Q: What does r2SCAN+rVV10 give for a single Rh atom adsorbed on the pristine β-Si₃N₄(0001) surface (remark: the surface is metastable, as it has a lower form)?
A: The minimum adatom–N distance in the ground-state adsorption geometry is 2.05 Å, the Δz from the clean surface's topmost atom, at the most stable binding site is 0.30 Å, the Bader charge in the most favourable adsorption site is 0.24 e and the adatom local spin magnetic moment, magnitude, by Hirshfeld analysis at the energetically most favorable site is 0.88 Bohr magnetons.

Task: estimate the rev-vdW-DF2 result for one Cu atom on the otherwise adsorbate-free, distorted (100) surface of cubic TaN (remark: the saddle is unconfirmed; a soft, vacancy-free slab, unlike the real crystal).
Answer: d_TS(ad–N), shortest, lowest-barrier hop 2.06 Å, height h at the TS of the most favorable hop, above the top atom of the clean surface 1.51 Å, q_Bader(TS), lowest-barrier hop -0.19 e and magnitude of the Hirshfeld atomic spin population N↑ − N↓ of the adatom at the easiest hop's saddle point 0.00 Bohr magnetons

Q: What does PBEsol give for a single Cu adatom on N-covered Ru(0001) (θ_N = 0.25 ML) (remark: the added element's arrangement is assumed)?
A: The d_TS(ad–N), shortest, lowest-barrier hop is 2.32 Å, the height h at the TS of the most favorable hop, above the top atom of the clean surface is 0.92 Å, the q_Bader(TS), lowest-barrier hop is 0.27 e and the magnitude of the Hirshfeld atomic spin population N↑ − N↓ of the adatom at the easiest hop's saddle point is 0.00 Bohr magnetons.